Computed values

Crystal  Case  Functional  Remark  Result
amorphous SiO2 with 4.1 OH per nm²  methoxo(methyl)bis(methylcyclopentadienyl)hafnium adsorbed on a full inhibitor layer of acetic acid (bound by AcOH + OH* → C2H3O2* + H2O; 3.4 per nm²), 1.45 nm² cell, gas at 10 Pa  transition-state theory on ωB97M-V//r²SCAN+rVV10  not checked against measurements; one patch of a glass that a learned potential made; the slab has a lower form; with estimated vibrations  log10 of the equilibrium fractional coverage by the intact molecule, ignoring reactions (250 °C) -6.4
bare W(110)  tetraisopropoxohafnium adsorbed on a full inhibitor layer of acetylacetone (enol) (bound by Hacac → C5H7O2* + ½ H2; 2.7 per nm²), 1.48 nm² cell, gas at 10 Pa  transition-state theory on rev-vdW-DF2//r²SCAN+rVV10  not checked against measurements; with estimated vibrations  log10 of the equilibrium fractional coverage by the intact molecule, ignoring reactions (250 °C) -9.6
amorphous Si3N4 with 4.3 NH2 and 4.3 NH per nm²  MoCl5 adsorbed on a full inhibitor layer of octylphosphonic acid (bound by OctPO3H2 + NH2* → PC8H18O3* + NH3; 4.3 per nm²), less one molecule per cell,, 1.16 nm² cell, gas at 10 Pa  transition-state theory on optB88-vdW//r²SCAN+rVV10  not checked against measurements; one patch of a glass that a learned potential made; the reference layer relaxed to a lower form; the slab has a lower form; with estimated vibrations  log10 of the equilibrium fractional coverage by the intact molecule, ignoring reactions (400 °C) -8.2
pristine Ru(0001)  AlCl3 adsorbed on a full inhibitor layer of (dimethylamino)trimethylsilane (bound by SiMe3(NMe2) → SiC5H14N* + ½ H2; 1.9 per nm²), 1.57 nm² supercell, gas pressure 10 Pa  transition-state theory on rev-vdW-DF2//r²SCAN+rVV10  not checked against measurements; the inhibitors move aside, over an unknown barrier; with estimated vibrations  log10 of the equilibrium fractional coverage by the intact molecule, ignoring reactions (250 °C) -0.9
bare TiN(100) surface  MoF6 adsorbed on a full inhibitor layer of 3-hexyne (bound by hexyne → C6H9* + ½ H2; 2.8 per nm²), 1.78 nm² supercell, gas pressure 10 Pa  transition-state theory on optB88-vdW//r²SCAN+rVV10  not checked against measurements; its electronic state is in doubt; with estimated vibrations  log10 of the equilibrium fractional coverage by the intact molecule, ignoring reactions (400 °C) 0.0
pristine Mo(110)  bis(ethylcyclopentadienyl)ruthenium adsorbed on a full inhibitor layer of ethanol (bound by EtOH → C2H5O* + ½ H2; 5.9 per nm²), 1.54 nm² supercell, gas pressure 10 Pa  transition-state theory on optB88-vdW//r²SCAN+rVV10  not checked against measurements; with estimated vibrations  log10 of the equilibrium fractional coverage by the intact molecule, ignoring reactions (250 °C) -7.1